Calculated properties

formula, space group, case, theory, result
LuBi3O6, I-42m, -, HSE, calculated least direct gap 3.41 eV
orthorhombic Y₂W₃O₁₂, Pbcn, -, r²SCAN, shear modulus 17 GPa; Young's modulus 44 GPa
TaS₃, P2₁/m, "scheme: MBD-FI, parts: layers", HSE06+TS (on r2SCAN+rVV10's structures), exfoliation energy in HSE06+TS 32.9 meV/Å²
Ac₂PoO₂, I4/mmm, -, r²SCAN, shear modulus 33 GPa; Young's modulus 85 GPa
CaBi₄Si₃O₁₃, P6₃, -, r²SCAN, net moment 0.00 μB per atom
Cd₃Al₇B₁₂, P31m, -, r²SCAN, net moment 0.00 μB per atom
CsNa₂SrPd₆B₂, P6/mmm, -, r²SCAN, energy of formation -0.34 eV per atom
V₉Hg₂B₁₆, R-3m, -, r²SCAN, energy of formation -0.68 eV per atom
LaZr₂N₃(10-11) slab, P-3m1, -, r²SCAN, work function 2.31 eV
LuFeCo, Imma, -, r²SCAN, energy of formation -0.19 eV per atom
Cr2Mo3O12, C2/c, -, r²SCAN, volume 16.6 Å³ per atom
Li2ZnMo2O8, R3, -, r2SCAN+U, Young's modulus 34 GPa
In₄Sb₂Te₃, Imm2, -, r2SCAN+rVV10, mean surface energy of the equilibrium shape 0.48 J/m²; elongation of the equilibrium shape 1.1
Hf₄TaIr₂Cu₃Al₂Sn₃, C2, -, r²SCAN, net moment 0.00 μB per atom
W₈C₇, P-6m2, interstitial hydrogen atom, r²SCAN, binding energy of one added H atom -0.03 eV; volume that one added H atom takes up 0.6 Å³; change of the cell's net moment with one H atom added 0.00 μB
Hf₂TiO₆, Pbcn, -, r2SCAN+U, bulk modulus 174 GPa
V3Cr3C, Fd-3m, -, r²SCAN, density 6.65 g/cm³; energy above competing phases 148 meV/atom; cohesive energy 4.66 eV/atom; states at Fermi level 0.24 per eV per atom
Ca₄PdO₅, I4/m, -, r2SCAN+rVV10, volume 13.1 Å³ per atom
LaBiO3, Pnma, -, HSE, calculated band gap 2.31 eV
Li2In4GaAlSb4Te4, P-42m, "neutral In vacancy, In-rich", r2SCAN+rVV10, defect formation energy 3.02 eV
Ba3La2GeS4, Cm, -, HSE, calculated least direct gap 0.46 eV; calculated band gap with spin-orbit coupling 0.45 eV
Y4Hf4N9, Immm, (103) surface, r²SCAN, work function 2.04 eV
Ba₂PtI₂, R-3m, -, optB86b-vdW, energy of formation -1.30 eV per atom
RbSr₅Cr₈P₈, Cm, -, r2SCAN+rVV10, exfoliation energy 34.0 meV/Å²; exfoliation energy without the dispersion term 24.9 meV/Å²